Calculated properties

r2SCAN-D4//ωB97X-D3(BJ) gives the gas-phase dissociative electron attachment e⁻ + AlMe2(OSiH3) → AlMe2⁻ + SiH3O (remark: not checked against measurements) a thermochemical reaction threshold ΔE(0 K) of 4.92 eV. PBE0-D3(BJ)//ωB97X-D3(BJ) gives the gas-phase dissociative electron attachment e⁻ + SiMe2(OSiH3) → SiMe2⁻ + SiH3O (remark: not checked against measurements) a thermochemical reaction threshold ΔE(0 K) of 4.01 eV. B2GP-PLYP-D3(BJ)//ωB97X-D3(BJ) predicts that the gas-phase dissociative ionization e⁻ + Hf(NMe2)(OMe) → Hf(OMe) + NMe2⁺ + 2 e⁻ (remark: not checked against measurements; a ground state's spin is unsure; the ion is taken intact, though it has a lower isomer) has a thermochemical reaction threshold ΔE(0 K) of 12.80 eV. PBE0-D3(BJ)//ωB97X-D3(BJ) predicts that the gas-phase dissociative electron attachment e⁻ + (SiMe2OMe)2O → CH3Si(O)(CH3)OSi(CH3)2OCH3 + CH3⁻ (parent molecule: 1,3-dimethoxytetramethyldisiloxane) (remark: not checked against measurements) has a thermochemical reaction threshold ΔE(0 K) of 3.92 eV.